First-principles data

We ran r²SCAN+rVV10//rev-vdW-DF2 on the reaction Al(CH3CH(CH2)CH3)(Cp)* → Al(Cp)* + CH3CH(CH2)CH3* on Al/Co-terminated CoAl(110) (remark: the same calculation in rev-vdW-DF2 missed its lab check; the program warned about an electronic state; a much lower path may exist; the slab's lower magnetic state isn't used) and found that its energy barrier for the surface reaction from the adsorbed initial state is 1.76 eV. We ran transition-state theory on HSE06-D3(BJ)//r²SCAN+rVV10 on the reaction Cl* + H* → HCl(g) (recombinative desorption) at two neighbouring top atoms (Si-Cl and Ge-H) on otherwise H-covered Si(111) (1.15 nm² cell) (remark: r2SCAN+rVV10 missed its lab check on barriers; a state with two lone dangling bonds may have a lower, spin-polarized form; the products lie above the transition state; the saddle may be that of another motion) and found that its log₁₀ of the first-order rate constant for barrier crossing at 400 °C, in s⁻¹ is -5.7, its log₁₀ of the first-order rate constant for barrier crossing at 600 °C, in s⁻¹ is -1.1, its log₁₀ of the first-order rate constant for barrier crossing at 800 °C, in s⁻¹ is 1.8 and its log₁₀ of the first-order rate constant for barrier crossing at 1000 °C, in s⁻¹ is 3.8.